crystal, system, functional, remark, result
amorphous InGaZnO4 (cooled at 270 K/ps), "O atom (bonded to 4 Zn; 3.56 Å from the defect) at interstitial H (charge +1; as a hydroxyl; nearest metals Ga at 2.5 Å, Ga at 2.6 Å, Ga at 2.7 Å, In at 2.8 Å and Zn at 2.8 Å)", DFT (r2SCAN), "not checked against measurements; a learned potential made the glass; without the cell's charged background, about 0.2 eV higher per unit of positive charge; with the core hole its sign may differ", initial-state O 1s binding-energy shift (relative to its element's mean in the defect-free film) -0.77 eV; initial-state O 1s binding-energy shift (relative to the same atom without the defect) 0.02 eV
amorphous In-Ga oxide (In:Ga = 1:2), "O atom (bonded to 1 In and 3 Ga; 3.11 Å from the defect) at an O vacancy holding one H (charge +1; as H on metal; the missing O was bonded to 1 In and 2 Ga; nearest metals Ga at 1.9 Å, Ga at 2.0 Å, In at 2.3 Å, In at 3.3 Å and Ga at 3.5 Å)", DFT (r2SCAN), "not checked against measurements; a learned potential made the glass; without the cell's charged background, about 0.2 eV higher per unit of positive charge; with the core hole its sign may differ", initial-state O 1s binding-energy shift (relative to its element's mean in the defect-free film) 0.24 eV; initial-state O 1s binding-energy shift (relative to the same atom without the defect) 0.22 eV
amorphous Ga-Zn-O with Ga:Zn = 5:1, "O atom (bonded to 3 Ga; 3.08 Å from the defect) at an O vacancy holding one H (charge +1; as H on metal; the missing O was bonded to 3 Ga; nearest metals Ga at 1.8 Å, Ga at 2.0 Å, Ga at 2.0 Å, Zn at 3.2 Å and Ga at 3.4 Å)", DFT (r2SCAN), "not checked against measurements; a learned potential made the glass; includes a lasting rearrangement of the glass; without the cell's charged background, about 0.2 eV higher per unit of positive charge; with the core hole its sign may differ", initial-state O 1s binding-energy shift (relative to its element's mean in the defect-free film) -0.32 eV; initial-state O 1s binding-energy shift (relative to the same atom without the defect) 0.15 eV
amorphous In-Ga-Zn oxide (In:Ga:Zn = 3:1:2), "O atom (bonded to 3 In and 1 Zn; 3.74 Å from the defect) at an O vacancy holding one H (charge -1; as H on metal; the missing O was bonded to 4 In; nearest metals In at 1.9 Å, In at 2.0 Å, In at 2.3 Å, In at 2.3 Å and Ga at 3.5 Å)", DFT (r2SCAN), "not checked against measurements; a learned potential made the glass; metals trap two of the electrons, and in HSE06 such forms are almost never as stable as charge +1; without the cell's charged background, about 0.2 eV higher per unit of positive charge; with the core hole its sign may differ", initial-state O 1s binding-energy shift (relative to its element's mean in the defect-free film) -0.13 eV; initial-state O 1s binding-energy shift (relative to the same atom without the defect) -0.15 eV
amorphous 2:1:2 indium-gallium-zinc oxide, "O atom (bonded to 2 In, 1 Ga and 1 Zn; 2.91 Å from the defect) at interstitial H (charge -1; as a hydroxyl; nearest metals Ga at 2.3 Å, In at 2.4 Å, In at 2.6 Å, Zn at 2.7 Å and In at 2.9 Å)", DFT (r2SCAN), "not checked against measurements; a learned potential made the glass; metals trap two of the electrons, and in HSE06 such forms are almost never as stable as charge +1; without the cell's charged background, about 0.2 eV higher per unit of positive charge; with the core hole its sign may differ", initial-state O 1s binding-energy shift (relative to its element's mean in the defect-free film) -0.03 eV; initial-state O 1s binding-energy shift (relative to the same atom without the defect) -0.12 eV
amorphous In-Ga-Zn oxide (In:Ga:Zn = 5:1:3), "O atom (bonded to 3 In; 2.97 Å from the defect) at an O vacancy holding one H (charge +1; as H on metal; the missing O was bonded to 3 In and 1 Zn; nearest metals Zn at 1.8 Å, In at 2.2 Å, In at 2.3 Å, In at 2.5 Å and In at 3.6 Å)", DFT (r2SCAN), "not checked against measurements; a learned potential made the glass; without the cell's charged background, about 0.2 eV higher per unit of positive charge; with the core hole its sign may differ", initial-state O 1s binding-energy shift (relative to its element's mean in the defect-free film) -0.25 eV; initial-state O 1s binding-energy shift (relative to the same atom without the defect) 0.15 eV
amorphous 1:1:2 indium-gallium-zinc oxide, "O atom (bonded to 1 In and 3 Zn; 2.63 Å from the defect) at an O vacancy holding one H (charge -1; as H on metal; the missing O was bonded to 2 In and 2 Zn; nearest metals Zn at 1.6 Å, In at 1.9 Å, Zn at 2.3 Å, In at 2.8 Å and Zn at 3.5 Å)", DFT (r2SCAN), "not checked against measurements; a learned potential made the glass; metals trap two of the electrons, and in HSE06 such forms are almost never as stable as charge +1; without the cell's charged background, about 0.2 eV higher per unit of positive charge; with the core hole its sign may differ", initial-state O 1s binding-energy shift (relative to its element's mean in the defect-free film) 0.06 eV; initial-state O 1s binding-energy shift (relative to the same atom without the defect) 0.04 eV
amorphous In-Ga-O with In:Ga = 1:1, "O atom (bonded to 3 In; 2.72 Å from the defect) at interstitial H (charge +1; as a hydroxyl; nearest metals Ga at 2.4 Å, In at 2.7 Å, Ga at 3.0 Å, Ga at 3.0 Å and In at 3.1 Å)", DFT (r2SCAN), "not checked against measurements; a learned potential made the glass; without the cell's charged background, about 0.2 eV higher per unit of positive charge; with the core hole its sign may differ", initial-state O 1s binding-energy shift (relative to its element's mean in the defect-free film) -0.51 eV; initial-state O 1s binding-energy shift (relative to the same atom without the defect) -0.14 eV
amorphous 1:4:1 indium-gallium-zinc oxide, "O atom (bonded to 4 Ga; 2.56 Å from the defect) at an O vacancy (charge +2; the missing O was bonded to 1 In and 2 Ga; nearest metals Ga at 2.1 Å, Ga at 2.3 Å, Ga at 2.5 Å, In at 2.9 Å and Ga at 2.9 Å)", DFT (r2SCAN), "not checked against measurements; a learned potential made the glass; without the cell's charged background, about 0.2 eV higher per unit of positive charge; with the core hole its sign may differ", initial-state O 1s binding-energy shift (relative to its element's mean in the defect-free film) 0.61 eV; initial-state O 1s binding-energy shift (relative to the same atom without the defect) 0.49 eV
amorphous In-Zn-O with In:Zn = 1:3, "O atom (bonded to 1 In and 3 Zn; to 1 In and 2 Zn without the defect; 2.52 Å from the defect) at interstitial H (charge -1; as H on metal; nearest metals Zn at 1.7 Å, Zn at 1.7 Å, Zn at 2.6 Å, In at 3.0 Å and Zn at 3.1 Å)", DFT (r2SCAN), "not checked against measurements; a learned potential made the glass; usually not the lowest form at this charge; includes a lasting rearrangement of the glass; without the cell's charged background, about 0.2 eV higher per unit of positive charge; with the core hole its sign may differ", initial-state O 1s binding-energy shift (relative to its element's mean in the defect-free film) 0.17 eV; initial-state O 1s binding-energy shift (relative to the same atom without the defect) 0.28 eV
amorphous In-Ga-O with In:Ga = 3:1, "O atom (bonded to 3 In and 1 Ga; 3.22 Å from the defect) at an O vacancy (charge 0; the missing O was bonded to 3 In and 1 Ga; nearest metals Ga at 1.6 Å, In at 1.9 Å, In at 2.4 Å, In at 2.5 Å and In at 3.7 Å)", DFT (r2SCAN), not checked against measurements; a learned potential made the glass; with the core hole its sign may differ, initial-state O 1s binding-energy shift (relative to its element's mean in the defect-free film) 0.40 eV; initial-state O 1s binding-energy shift (relative to the same atom without the defect) -0.22 eV
amorphous 4:2:3 indium-gallium-zinc oxide, "O atom (bonded to 2 In, 1 Ga and 1 Zn; 3.32 Å from the defect) at interstitial H (charge -1; as a hydroxyl; nearest metals In at 2.3 Å, Zn at 2.5 Å, In at 2.6 Å, Zn at 2.8 Å and In at 2.9 Å)", DFT (r2SCAN), "not checked against measurements; a learned potential made the glass; metals trap two of the electrons, and in HSE06 such forms are almost never as stable as charge +1; includes a lasting rearrangement of the glass; without the cell's charged background, about 0.2 eV higher per unit of positive charge; with the core hole its sign may differ", initial-state O 1s binding-energy shift (relative to its element's mean in the defect-free film) -0.09 eV; initial-state O 1s binding-energy shift (relative to the same atom without the defect) -0.01 eV
amorphous In-Ga-Zn oxide (In:Ga:Zn = 2:1:3), "O atom (bonded to 2 In and 1 Zn; to 2 In and 2 Zn without the defect; 3.52 Å from the defect) at interstitial H (charge +1; as a hydroxyl; nearest metals Zn at 2.3 Å, In at 2.3 Å, Zn at 2.4 Å, Ga at 2.7 Å and Zn at 3.0 Å)", DFT (r2SCAN), "not checked against measurements; a learned potential made the glass; without the cell's charged background, about 0.2 eV higher per unit of positive charge; with the core hole its sign may differ", initial-state O 1s binding-energy shift (relative to its element's mean in the defect-free film) 0.15 eV; initial-state O 1s binding-energy shift (relative to the same atom without the defect) 0.07 eV
amorphous 2:1:1 indium-gallium-zinc oxide, "O atom (bonded to 2 In and 1 Ga; 3.50 Å from the defect) at an O vacancy (charge 0; the missing O was bonded to 3 In and 1 Zn; nearest metals Zn at 1.7 Å, In at 1.8 Å, In at 2.2 Å, In at 2.6 Å and Zn at 3.5 Å)", DFT (r2SCAN), not checked against measurements; a learned potential made the glass; with the core hole its sign may differ, initial-state O 1s binding-energy shift (relative to its element's mean in the defect-free film) -0.35 eV; initial-state O 1s binding-energy shift (relative to the same atom without the defect) -0.15 eV
amorphous 1:3:2 indium-gallium-zinc oxide, "O atom (bonded to 1 In and 2 Ga; 3.32 Å from the defect) at interstitial H (charge -1; as H on metal; nearest metals Ga at 1.6 Å, Zn at 2.0 Å, Ga at 2.6 Å, Ga at 2.9 Å and Ga at 3.0 Å)", DFT (r2SCAN), "not checked against measurements; a learned potential made the glass; usually not the lowest form at this charge; without the cell's charged background, about 0.2 eV higher per unit of positive charge; with the core hole its sign may differ", initial-state O 1s binding-energy shift (relative to its element's mean in the defect-free film) -0.06 eV; initial-state O 1s binding-energy shift (relative to the same atom without the defect) -0.06 eV
amorphous Ga-Zn-O with Ga:Zn = 1:2, "O atom (bonded to 1 Ga and 3 Zn; 2.72 Å from the defect) at an O vacancy (charge 0; the missing O was bonded to 1 Ga and 3 Zn; nearest metals Zn at 1.5 Å, Ga at 1.7 Å, Zn at 2.0 Å, Zn at 3.1 Å and Zn at 3.2 Å)", DFT (r2SCAN), not checked against measurements; a learned potential made the glass; with the core hole its sign may differ, initial-state O 1s binding-energy shift (relative to its element's mean in the defect-free film) 0.24 eV; initial-state O 1s binding-energy shift (relative to the same atom without the defect) 0.07 eV
amorphous 3:1:1 indium-gallium-zinc oxide, "O atom (bonded to 2 In and 1 Ga; 3.29 Å from the defect) at an O vacancy holding two H (charge +2; as one H on metal and a hydroxyl; the missing O was bonded to 3 In and 1 Ga; nearest metals Ga at 1.7 Å, In at 2.3 Å, In at 2.6 Å, In at 2.9 Å and In at 3.3 Å)", DFT (r2SCAN), "not checked against measurements; a learned potential made the glass; without the cell's charged background, about 0.2 eV higher per unit of positive charge; with the core hole its sign may differ", initial-state O 1s binding-energy shift (relative to its element's mean in the defect-free film) 0.06 eV; initial-state O 1s binding-energy shift (relative to the same atom without the defect) 0.09 eV
amorphous 4:1:1 indium-gallium-zinc oxide, "O atom (bonded to 2 In and 2 Zn; 3.49 Å from the defect) at an O vacancy holding one H (charge +1; as H on metal; the missing O was bonded to 4 In; nearest metals In at 2.0 Å, In at 2.1 Å, In at 2.2 Å, In at 2.8 Å and In at 3.7 Å)", DFT (r2SCAN), "not checked against measurements; a learned potential made the glass; without the cell's charged background, about 0.2 eV higher per unit of positive charge; with the core hole its sign may differ", initial-state O 1s binding-energy shift (relative to its element's mean in the defect-free film) 0.34 eV; initial-state O 1s binding-energy shift (relative to the same atom without the defect) 0.18 eV
amorphous In-Zn-O with In:Zn = 1:5, "O atom (neighbours Zn at 1.92 Å (which has 4 O), Zn at 1.94 Å (4 O), Zn at 1.96 Å (4 O), Zn at 2.02 Å (4 O)), defect-free, melt-quenched sample 2", DFT (r2SCAN), not checked against measurements; a learned potential made the glass, initial-state O 1s binding-energy shift (relative to its element's mean in the defect-free film) 0.07 eV
amorphous In-Zn oxide (In:Zn = 2:1), interstitial H (charge -1), DFT (r2SCAN), "not checked against measurements; a learned potential made the glass; without the cell's charged background, about 0.2 eV higher per unit of positive charge; with the core hole its sign may differ; some sites aren't minima in HSE06; most sites probably have a lower form", "initial-state O 1s binding-energy shift (averaged over the O within 4 Å of the defect, relative to the same atoms without it, mean over 8 sites) -0.05 eV; initial-state O 1s binding-energy shift (averaged over the O within 4 Å of the defect, relative to the same atoms without it, lowest of 8 sites) -0.19 eV; initial-state O 1s binding-energy shift (averaged over the O within 4 Å of the defect, relative to the same atoms without it, highest of 8 sites) 0.02 eV"
amorphous 3:2:1 indium-gallium-zinc oxide, "O atom (bonded to 2 Ga and 1 Zn; 2.97 Å from the defect) at interstitial H (charge +1; as a hydroxyl; nearest metals In at 2.6 Å, Ga at 2.6 Å, In at 2.8 Å, In at 3.1 Å and In at 3.1 Å)", DFT (r2SCAN), "not checked against measurements; a learned potential made the glass; includes a lasting rearrangement of the glass; without the cell's charged background, about 0.2 eV higher per unit of positive charge; with the core hole its sign may differ", initial-state O 1s binding-energy shift (relative to its element's mean in the defect-free film) -0.56 eV; initial-state O 1s binding-energy shift (relative to the same atom without the defect) -0.18 eV